Simulation summary

According to r²SCAN+rVV10, SiMe3(NMe2) adsorbed on bare AlN(10-10) (non-dissociative adsorption, θ = 1.08 nm⁻²) (remark: at best metastable, as a reacted form is lower in r2SCAN+rVV10) has a deformation energy of the surface of 0.34 eV, a deformation energy of the adsorbate of 0.45 eV, an interaction energy of the deformed adsorbate and surface of -2.69 eV and a nonlocal dispersion term of the adsorption energy of -0.55 eV.

According to scalar-relativistic r²SCAN, a neutral Ga atom interacting with a neutral Tl atom in vacuum (for the lowest-energy unrestricted determinant found) has an expectation value of S² (0.35 Å apart) of 2.82, an expectation value of S² (0.4 Å apart) of 2.06, an expectation value of S² (0.45 Å apart) of 0.00, an expectation value of S² (0.5 Å apart) of 0.00, an expectation value of S² (0.6 Å apart) of 0.00 and an expectation value of S² (0.7 Å apart) of 0.00.

At the DFT-r2SCAN level, Mo (space group Im-3m) (one-dimensional strain normal to (100), laterally clamped) shows a distance between the Mo-Mo neighbours that the load stretches most (at 0% tensile strain) of 3.151 Å, a distance between the Mo-Mo neighbours that the load stretches most (at 1.2% tensile strain) of 3.189 Å, a distance between the Mo-Mo neighbours that the load stretches most (at 3% tensile strain) of 3.246 Å, a distance between the Mo-Mo neighbours that the load stretches most (at 6% tensile strain) of 3.340 Å and a distance between the Mo-Mo neighbours that the load stretches most (at 9% tensile strain) of 3.435 Å.

According to DFT-r2SCAN, a Zn atom (bonded to 3 O; to 4 O without the defect; 3.74 Å from the defect) at an O vacancy holding one H (charge +1; as H on metal; the missing O was bonded to 2 In, 1 Ga and 1 Zn; nearest metals Ga at 1.8 Å, Zn at 2.0 Å, In at 2.5 Å, In at 3.1 Å and In at 3.7 Å) in low-density amorphous InGaZnO4 (5.24 g/cm³) (remark: such values missed their lab check; a learned potential made the glass) has a quadrupole coupling C_Q of ⁶⁷Zn of 54.2 MHz and a field-gradient asymmetry η of 0.06.

At the ωB97M-V//ωB97X-D3(BJ) level, the gas-phase dissociation InCpMe⁺ → InCp + CH3⁺ (remark: not checked against measurements) shows a dissociation energy at 0 K of 4.17 eV.

According to rev-vdW-DF2, the elementary step BBB* + * → B2* + B* on NbSi2(10-12) with Si termination (remark: this method missed its lab check; the surface itself rearranges; the saddle has no imaginary mode on a rigid slab) has an activation barrier from the adsorbed reactant of 0.40 eV.

At the r²SCAN+rVV10//rev-vdW-DF2 level, NH2NH(ads) → NH2(ads) + NH(ads) on Ru(10-11) (remark: not checked against measurements) shows a reaction energy (each species adsorbed separately) of -1.95 eV.

At the ωB97M-V//ωB97X-D3(BJ) level, the gas-phase dissociative electron attachment e⁻ + Sn(CH2Ph)Cl3 → Sn(CH2Ph)Cl2⁻ + Cl (remark: not checked against measurements) shows a thermochemical threshold energy at 0 K of 0.39 eV.

According to DFT-r2SCAN, a Zn atom (bonded to 4 O; 3.17 Å from the defect) at interstitial H (charge -1; as H on metal; nearest metals Zn at 1.7 Å, In at 1.9 Å, Zn at 3.2 Å, Ga at 3.3 Å and Ga at 3.3 Å) in a-InGaZnO (In:Ga:Zn = 1:1:2) (remark: not checked against measurements; a learned potential made the glass; usually not the lowest form at this charge; without the cell's charged background, about 0.2 eV higher per unit of positive charge; with the core hole its sign may differ) has an initial-state Zn 1s binding-energy shift (relative to its element's mean in the defect-free film) of 0.35 eV and an initial-state Zn 1s binding-energy shift (relative to the same atom without the defect) of -0.04 eV.

At the PBEsol ΔSCF on r²SCAN+rVV10 geometries level, a C atom (in C6H18HfN3; bonded to 3 H and N; one of 6 alike) of the adsorbed product of the step O-H* + Hf(NMe2)4 → O-Hf(NMe2)3* + HNMe2 on 4H-SiC(0001) with a monolayer of OH (one on each top Si site) (coverage = 1.02/nm2) (remark: its lab check passed, but had no case like this; an idealized termination; the product may have lower forms) shows a core-level C 1s binding energy (from the vacuum level of the adsorbate-free surface, calibrated to one measured line) of 289.98 eV and a core-level C 1s binding-energy shift (relative to the substrate's own line) of 2.11 eV.

According to DFT-HSE06, Sn replacing Ga, plus added H, near the interface of an amorphous Al2O3 layer on amorphous InGaZnO4 (0.6 Å deep in a-InGaZnO4, measured from interface 1) (remark: one site in one model; shallow levels aren't counted) has a stable charge across the gap of amorphous InGaZnO4 of 2 e.

At the DFT-HSE06 level, sulfur on a lattice site (SGe) in Ge (spin state with total moment 1 μB for defect charge +1 and 0 μB for defect charge 0) (remark: it has rearranged away from the named sites; from an extrapolated curve; such values missed their lab check) shows a relaxation energy (charge +1, from the geometry of charge 0) of 0.64 eV.

According to r²SCAN+rVV10, atomic O adsorbed on bare hexagonal La2O3(0001) (adsorbate loading of 0.83 per nm²) (remark: not checked against measurements) has an adsorption energy (negative if bound) of -2.84 eV and an adsorption energy (against half a free O2 molecule) of -0.01 eV.

According to RPBE, WSi2 (C11b), (338)[1-10] symmetric tilt grain boundary (remark: not checked against measurements; a lower structure may exist) has a work of separation of 2.81 J/m².

At the rev-vdW-DF2 level, the reaction cyclo[CH(Si)CHCHCHCH]* → (Cp)* + Si* on Sc/Si-terminated ScSi(010) (axes c < a < b) (remark: not checked against measurements; the program warned about an electronic state) shows a reaction energy (each species adsorbed separately) of -1.38 eV.

According to transition-state theory on HSE06-D3(BJ)//r²SCAN+rVV10, the reaction [C4H10O3P]* + Ru(dmbd)(CO)3 → [C4H10O3P]Ru(dmbd)(CO)2* + CO (Ru(dmbd)(CO)3 = tricarbonyl(2,3-dimethylbutadiene)ruthenium) at a full inhibitor layer of butylphosphonic acid (bound by BuPO3H2 + OH* → PC4H10O3* + H2O; 3.4 per nm²) on amorphous SiO2 with 4.1 OH per 100 Å² of surface (surface cell area 1.45 nm², p = 10 Pa) (remark: not checked against measurements; an unconfirmed saddle; one patch of a glass that a learned potential made; the slab has a lower form; with estimated vibrations) has a Arrhenius activation energy of the reaction from the adsorbed state (250 °C) of 1.55 eV, a log10 of the rate constant of the reaction from the adsorbed state in s⁻¹ (250 °C) of -1.3, a log10 of the reverse rate constant in s⁻¹ (250 °C) of 10.0 and a log10 of the reaction probability per collision (250 °C) of -14.6.

According to DFT-HSE06, the phosphorus-boron pair (PSi–BSi) in β-Si3N4 (space group P6_3/m) (charge -1, spin 1/2, about C1 symmetry, nucleus: B with 4 N at 1.59 to 1.61 Å, part of the defect, 3.04 Å from the atom with the most spin) (remark: this charge is never the stable one; in a test radical the isotropic part was over 25% off the all-electron value) has a principal ¹¹B hyperfine value (smallest in size) of 58.7 MHz, a principal ¹¹B hyperfine value (middle in size) of 59.0 MHz, a principal ¹¹B hyperfine value (largest in size) of 76.4 MHz and a core-polarization part of the isotropic ¹¹B hyperfine coupling of -5.50 MHz.

At the HSE06-D3//r²SCAN+rVV10 level, Si(100)-(2×1) with one NH2 and one H on each dimer (NH2 all on the same side of the row) and adsorbed SiF4 (non-dissociative adsorption, θ = 0.85 nm⁻²) (remark: not checked against measurements) shows an adsorption energy (negative if bound) of -0.65 eV.

According to B3LYP-D4/C-PCM with no outer waters, the [Zn(C6H4N3)(H2O)5]⁺ cation in water (octahedral, singlet, ligand bound by 1 ring N; ligand, in any protonation state: benzotriazole) has a bond length from Zn to the ligand's ring N of 2.065 Å, a shortest bond length from Zn to water of 2.102 Å and a longest bond length from Zn to water of 2.176 Å.

At the RPBE//r²SCAN+rVV10 level, the reaction HfCl3* → HfCl2* + Cl* (further dissociation; following HfCl4 → HfCl3* + Cl*; the grafted Hf is bonded to two O of the surface) on bare ZrO2(-111) in the monoclinic phase (lateral cell area of 1.33 nm²) (remark: not checked against measurements) shows an activation barrier of 0.80 eV and a reverse barrier of 0.06 eV.

According to rev-vdW-DF2//r²SCAN+rVV10, the removal of one surface atom as MgCl2(g) on HCl-adsorbed MgO(100) (surface density 2.8 HCl nm⁻², no preadsorbed species) (A = 1.41 nm² per surface cell) (remark: not checked against measurements; a rebuilt layer, which a real surface needn't reach; an upper bound) has a removal energy (at the easiest site found, with any ligands taken from the surface) of 2.44 eV.

At the ωB97M-V//ωB97X-D3(BJ) level, the gas-phase dissociative electron attachment e⁻ + MoCp(allyl)(CO)2 → MoCp(allyl)(CO)⁻ + CO (remark: not checked against measurements) shows a thermochemical threshold energy at 0 K of 0.65 eV.

At the RPBE//r²SCAN+rVV10 level, the reaction Pd(PMe3)* + 2 Cl* → Pd vacancy + PdCl2(PMe3)(g) at a top Pd atom (originally bonded to 4 Cl) on α-PdCl2(110) (1.55 nm² cell) (remark: not checked against measurements) shows a desorption energy of the etch product of 0.56 eV.

According to rev-vdW-DF2, SiH2OC(CH3)(CHC(CH3)(O)) on the (111) surface of iridium (remark: this method missed its lab check; a pose with a barely broken bond is lower; some starts fell apart, so it may be short-lived) has a formation energy (against CH4(g), H2O(g), SiH4(g) and H2(g)) of 2.35 eV.

According to PBEsol + Kubo-Greenwood, Sc randomly substituted for Al in ScAl3 (space group Pm-3m) (concentration 16% on the aluminum sublattice, 12.0 per 100 sites overall, frozen ions, orientationally averaged) (remark: not checked against measurements) has a residual resistivity of 119 μΩ cm and a residual resistivity per defect concentration of 9.9 μΩ cm per % of sites.

At the DFT-HSE06 level, a gallium dangling bond back-bonded to three nitrogen atoms near the interface of Si3N4 on polar GaN faces (0.6 Å into the GaN from interface 1, the Ga face, (0001), of GaN against Si3N4, total charge 0, reaction: Ga-H + HF → Ga-F + H2) (remark: one path at one site in one model; the start is hardly a minimum; not checked against measurements) shows a forward barrier of 0.00 eV and a reaction energy (final less initial state) of -0.87 eV.

At the HSE06 on r²SCAN geometries level, a Zn atom (bonded to 4 O at 1.93 to 2.11 Å) in amorphous In-Ga-Zn oxide (In:Ga:Zn = 2:2:1) (defect-free, quenched sample 6) (remark: such values missed their lab check; a learned potential made the glass) shows a quadrupole coupling C_Q of ⁶⁷Zn of 25.9 MHz.

At the HISS + one-dimensional multiphonon theory with HSE06 coupling level, a strontium dopant on a hafnium site (SrHf) in m-HfO2 (total magnetic moment 1 μB for q = +1 and 0 μB for q = 0, metastable configuration at q = 0) (remark: the host also self-traps holes; near or past the s-wave limit, so it only shows fast capture; such values missed their lab check badly, and real capture can be far faster) shows a direct multiphonon capture cross-section at 300 K (hole capture at charge 0) of 4.7e-14 cm².

According to DFT-r2SCAN, Bi-doped polar orthorhombic Hf0.5Zr0.5O2 (Pca2₁) with Bi on 18.8% of cation sites and charge-compensating vacancies on 4.69% of O sites (zero external stress, one Hf13Zr13Bi6O61 SQS supercell, one domain, index 1 for the long axis and 3 for the polar axis, pointing along P relative to fluorite) (remark: not checked against measurements) has an elastic constant C44 of 61 GPa, an elastic constant C55 of 56 GPa and an elastic constant C66 of 61 GPa.

At the RPBE on rescaled r²SCAN geometries level, a freestanding [111]-oriented nanowire, 1.31 nm in diameter, of Au (space group Fm-3m) (55 atoms in one repeat length) (remark: this method missed its lab check on elements' work functions) shows a work function of 4.92 eV.

At the DFT-PBEsol level, rutile TiO2 with 1 Al for Ti and 1 Ta for Ti in 8 formula units (lowest arrangement found, (110) film clamped to the lattice of SnO2, space group P1, the ideal rutile cell's axes a ≤ b) (remark: not checked against measurements; functionals give different space groups; for one orientation of the dopants; the cell is polar, so this may be a frozen ferroelectric's response; undoped rutile TiO2 comes out much too soft; includes local shifts around the defects) shows an ionic polarization from formal charges of 50.8 μC/cm².

According to r²SCAN+rVV10, one Pd atom on suspended single-layer 1H-MoS2 with a pair of neighbouring V_S in the upper face (transition-state structure for through-plane migration across the sheet) has a deformation energy of the sheet of 4.72 eV.